Computed values

| Compound | Space group | System | Functional | Remark | Result |
|---|---|---|---|---|---|
| Zr2PtGe2 | P4/mbm, tetragonal | neutral Pt-on-Ge antisite defect (PtGe), 30-atom simulation cell | revTPSS | doubtful: the average over energy may be far from the value at the Fermi level itself, and can even change the other way | average DOS within approximately ±0.4 eV of the Fermi level 0.471 states/eV per atom |
| CuGeAsS | R3m, rhombohedral | P-for-As substitution (PAs), x_P = 6.25% | LDA | - | average DOS within approximately ±0.4 eV of the Fermi level 0.112 states/eV per atom |
| rock-salt ScN | Fm-3m | - | PBEsol | - | average DOS within approximately ±0.4 eV of the Fermi level 0.040 states/eV per atom |
| NaLaFeWO6 | P2_1, monoclinic | Ca-for-La substitution (CaLa), substitution level 1/4 | HSE06 | - | average DOS within approximately ±0.4 eV of the Fermi level 0.004 states/eV per atom; total spin magnetic moment of the cell 17 Bohr magnetons; largest atomic spin magnetic moment 4.151 Bohr magnetons |
| MoNi2Si3 | R3m, rhombohedral | - | SCAN | - | average DOS within approximately ±0.4 eV of the Fermi level 0.442 states/eV per atom |
| Sr2IrPtSn4 | Amm2 | - | HISS+SOC | - | average DOS within approximately ±0.4 eV of the Fermi level 0.298 states/eV per atom |
| Pt2AgTe3 | P-3m1, trigonal | - | r2SCAN | - | average DOS within approximately ±0.4 eV of the Fermi level 0.295 states/eV per atom |
| Ca2Ir3NiGe4 | C222, orthorhombic | - | MS2 | - | average DOS within approximately ±0.4 eV of the Fermi level 0.540 states/eV per atom |
| MgSc2Co | P4/mmm, tetragonal | - | PBEsol | - | average DOS within approximately ±0.4 eV of the Fermi level 0.758 states/eV per atom; degree of spin polarisation around EF 0.50 %; largest atomic spin magnetic moment 0.654 Bohr magnetons |
| Pt3Pd5 | R-3m, rhombohedral | neutral Pt vacancy defect (VPt), 32-atom simulation cell | r2SCAN+SOC | - | average DOS within approximately ±0.4 eV of the Fermi level 1.473 states/eV per atom |
| PtAgGa2 | Pmc2_1, orthorhombic | - | r2SCAN | doubtful | average DOS within approximately ±0.4 eV of the Fermi level 0.243 states/eV per atom |
| Ti2CGe | R-3m, rhombohedral | W-for-Ti substitution (WTi), substitution level 1/14 | MS-PBEl | - | average DOS within approximately ±0.4 eV of the Fermi level 0.536 states/eV per atom |
| D022 TaAl3 | I4/mmm | - | r2SCAN-L | - | average DOS within approximately ±0.4 eV of the Fermi level 0.179 states/eV per atom |
| Au5Ag6Zn | Immm | - | HSE06 | - | average DOS within approximately ±0.4 eV of the Fermi level 0.232 states/eV per atom |
| L10 VIr | P4/mmm, tetragonal | Ni-for-vanadium substitution (Ni_V), substitution level 1/16 | PBEsol | - | average DOS within approximately ±0.4 eV of the Fermi level 1.029 states/eV per atom; degree of spin polarisation around EF -0.18 %; largest atomic spin magnetic moment 0.661 Bohr magnetons |
| fluorite-type PtIn2 | - | Ga-for-In substitution (GaIn), x_Ga = 6.25% | N12 | - | average DOS within approximately ±0.4 eV of the Fermi level 0.416 states/eV per atom |
| Ti6N2O | P-31m, trigonal | - | vdW-DF | - | average DOS within approximately ±0.4 eV of the Fermi level 0.742 states/eV per atom |
| Pd2CoCuIn8 | I4/mmm, tetragonal | - | HSE06 | - | average DOS within approximately ±0.4 eV of the Fermi level 0.351 states/eV per atom; ω_max(Γ) of the simulation cell 199.0 cm^-1 |
| MnFe4Pt3Ni2 | C2/m, monoclinic | Cu-for-Ni substitution (CuNi), substitution level 1/6 | PBEsol | - | average DOS within approximately ±0.4 eV of the Fermi level 0.956 states/eV per atom; degree of spin polarisation around EF -9.89 %; total spin magnetic moment of the cell 48.16 Bohr magnetons; largest atomic spin magnetic moment 3.067 Bohr magnetons |
| Zr2Ti3Si4 | P2_1/c, monoclinic | Ga-for-Si substitution (GaSi) (next to 1 Si, 5 Ti and 3 Zr), substitution level 1/16 | r2SCAN | - | average DOS within approximately ±0.4 eV of the Fermi level 0.614 states/eV per atom |
| Ca3PtPd2Ni6 | C2/m, monoclinic | Au-for-Ni substitution (AuNi), substitution level 1/18 | r2SCAN | - | average DOS within approximately ±0.4 eV of the Fermi level 0.710 states/eV per atom; degree of spin polarisation around EF -46.49 %; total spin magnetic moment of the cell 8.06 Bohr magnetons; largest atomic spin magnetic moment 0.571 Bohr magnetons |
| Ti2Ru3Ga | P-3m1, trigonal | - | r2SCAN+SOC | - | average DOS within approximately ±0.4 eV of the Fermi level 0.546 states/eV per atom |
| LaAu7Zn5 | C2 | neutral O interstitial, 26-atom cell | HSE06 | - | average DOS within approximately ±0.4 eV of the Fermi level 0.271 states/eV per atom |
| AlB2-type scandium diboride | - | Cl-for-B substitution (ClB), substitution level 1/16 | LDA | - | average DOS within approximately ±0.4 eV of the Fermi level 0.254 states/eV per atom |